Calculated properties

crystal	system	method	remark	apparent activation energy relative to the gas-phase reactant [eV]
the reaction Ru(acac)2(CO)2* → Ru(acac)2(CO)* + CO* on Ru(0001) precovered with 13.2 Al per nm²	1.59 nm² cell, acac: acetylacetonate	optB88-vdW//rev-vdW-DF2	the same calculation in rev-vdW-DF2 missed its lab check on clean surfaces' barriers; the barrier may be far too high, as the path may not begin at the reactant's lowest pose; the surface itself rearranges; the search may have missed a lower arrangement of the layer	-2.19
breakdown of Ir(CH2CHCH2)(CO)3* into Ir(CH2CHCH2)(CO)2* and CO* on an Ir(211) surface carrying a preadsorbed O layer of 7.7 atoms per nm²	1.82 nm² cell	RPBE//rev-vdW-DF2	-	1.01
dissociation of adsorbed HCOOH into adsorbed HCOO and H on F-precovered Mo(321) (10.8 F atoms per nm²)	1.11 nm² cell	r²SCAN+rVV10//rev-vdW-DF2	the same calculation in rev-vdW-DF2 missed its lab check on clean surfaces' barriers; any barrier to entering the layer is left out	-0.09
the reaction Rh(EtCp)(cod)* → Rh(cyclo[C(CHCH3)CHCHCHCH])(cod)* + H* on Rh(111) precovered with 7.6 O per nm²	1.57 nm² cell, cod: 1,5-cyclooctadiene	r²SCAN+rVV10//rev-vdW-DF2	the same calculation in rev-vdW-DF2 missed its lab check on clean surfaces' barriers; the layer has a lower arrangement that the search missed; the layer rearranges into a higher form than its reference, and a lower one may exist; the search may have missed a lower arrangement of the layer; any barrier to entering the layer is left out; the slab's lower magnetic state isn't used	-1.15